Sc3Pd2Zn3 [P-62m, no. 189], (10-10) surface, t_film = 17.9 Å
functional: DFT-PBEsol
surface energy γ: 1.68 J/m2

YInO3 [Pnma], (001) surface, 10.9 Å film
functional: MACE-MPA-0 (machine-learned potential)
surface energy γ: 1.29 J/m2

Mg2Pt4Pd2B [I4/mmm, no. 139], (101) surface, t_film = 4.6 Å
functional: DFT-HSE06
remark: doubtful: it includes the strain energy of another functional's geometry
surface energy γ: 1.64 J/m2

Li2YO6I [R-3, no. 148], (11-20) surface, t_film = 7.7 Å
functional: DFT-HSE06
surface energy γ: 1.53 J/m2

orthorhombic perovskite LaYO3, (100) surface, t_film = 12.1 Å
functional: HISS
remark: doubtful: it includes the strain energy of another functional's geometry
surface energy γ: 1.12 J/m2

Sc6As5Se [C2/m, no. 12], (010) surface, t_film = 11.5 Å
functional: PET-MAD-S 1.6 (machine-learned potential)
surface energy γ: 1.57 J/m2

In2Ga2AlN5 [C2, no. 5], (100) surface, t_film = 7.4 Å
functional: DFT-r2SCAN
surface energy γ: 2.55 J/m2

Rb2Si2Se5 [C2/c, no. 15], (100) surface, t_film = 7.9 Å
functional: PET-OMAD-S (machine-learned potential)
surface energy γ: 0.10 J/m2

Y3PSe2 [P-3m1, no. 164], (11-20) surface, t_film = 8.0 Å
functional: r2SCAN+D3(BJ)
surface energy γ: 1.41 J/m2

YCu4P2 [P42/mnm, no. 136], (001) surface, t_film = 3.7 Å
functional: PET-OMat-S (machine-learned potential)
surface energy γ: 1.17 J/m2

ZrTaW2C4 [P21/m, no. 11], (100) surface, t_film = 11.9 Å
functional: BEEF-vdW
remark: doubtful: it includes the strain energy of another functional's geometry
surface energy γ: 3.09 J/m2

La3Zn2Al [P4/mmm, no. 123], (110) surface, t_film = 13.0 Å
functional: r2SCAN+SOC
surface energy γ: 0.84 J/m2

Pd6NiIn5 [Immm, no. 71], (001) surface, t_film = 12.9 Å
functional: DFT-r2SCAN
surface energy γ: 0.85 J/m2

Rh3Pt [P4/mmm, no. 123], (110) surface, t_film = 5.7 Å
functional: DFT-r2SCAN
surface energy γ: 2.43 J/m2

Sc3Pd2Zn [P4/mmm, no. 123], (110) surface, t_film = 9.3 Å
functional: PET-MAD-S 1.6 (machine-learned potential)
surface energy γ: 1.33 J/m2

Ti5Sn [Cmmm, no. 65], (100) surface, t_film = 6.0 Å
functional: SOGGA
remark: doubtful: it includes the strain energy of another functional's geometry
surface energy γ: 1.95 J/m2

TiPt2 [Immm, no. 71], (010) surface, t_film = 7.5 Å
functional: DFT-r2SCAN
surface energy γ: 2.70 J/m2

Y5ZrSb6 [C2/m, no. 12], (010) surface, t_film = 12.8 Å
functional: r2SCAN+SOC
remark: doubtful: it includes the strain energy of another functional's geometry
surface energy γ: 1.10 J/m2

Zn2SeTe [Cm, no. 8], (010) surface, t_film = 4.1 Å
functional: SG4
remark: doubtful: it includes the strain energy of another functional's geometry
surface energy γ: 0.25 J/m2

Co3PtNi3 [P63/m], (0001) surface, 6.1 Å film
functional: EAM (force field)
surface energy γ: 2.11 J/m2

NiCuSn6 [R-3, no. 148], (11-20) surface, t_film = 9.3 Å
functional: DFT-PBEsol
surface energy γ: 0.72 J/m2

ScTiNi [Pnma, no. 62], (001) surface, t_film = 14.7 Å
functional: vdW-DF2
remark: doubtful: it includes the strain energy of another functional's geometry
surface energy γ: 1.52 J/m2

MgPd8 [I4/mmm, no. 139], (100) surface, t_film = 8.3 Å
functional: PET-OMAD-S (machine-learned potential)
surface energy γ: 1.93 J/m2

Sc4Pt2AgZn [R-3m], (11-20) surface, 4.7 Å film
functional: DFT-r2SCAN
surface energy γ: 1.22 J/m2

Na2TiTeO6 [R-3], (11-20) surface, 5.4 Å film
functional: DFT-HSE06
surface energy γ: 0.80 J/m2

Cu3Si2 [R-3m, no. 166], (10-11) surface, t_film = 9.3 Å
functional: DFT-PBEsol
surface energy γ: 1.34 J/m2

FePt4Zn [P4/mmm, no. 123], (101) surface, t_film = 10.6 Å
functional: SevenNet-l3i5 (machine-learned potential)
surface energy γ: 1.27 J/m2

Ti2Pd3 [Cmcm], (110) surface, 4.4 Å film
functional: DFT-r2SCAN
surface energy γ: 1.83 J/m2

PtPdNi2 [R-3m], (11-20) surface, 4.0 Å film
functional: MACE-MPA-0 (machine-learned potential)
surface energy γ: 1.86 J/m2

ScPd7As2 [I4/mmm, no. 139], (100) surface, t_film = 4.0 Å
functional: DFT-HSE06
remark: doubtful: it includes the strain energy of another functional's geometry
surface energy γ: 1.22 J/m2

RuRh2Pt [I4/mmm], (100) surface, 3.8 Å film
functional: DFT-HSE06
remark: doubtful: it includes the strain energy of another functional's geometry
surface energy γ: 2.68 J/m2

PbAl2ZrO6 [P-3m1], (11-20) surface, 6.9 Å film
functional: HISS+SOC
remark: doubtful: it includes the strain energy of another functional's geometry
surface energy γ: 0.46 J/m2